[r²SCAN+rVV10] cubic diamond (carbon), (111) facet, 10.3 Å film with H-terminated surfaces (remark: doubtful: it includes the strain energy of another functional's geometry): surface energy relative to the bulk and H2 molecules = -0.695 J/m²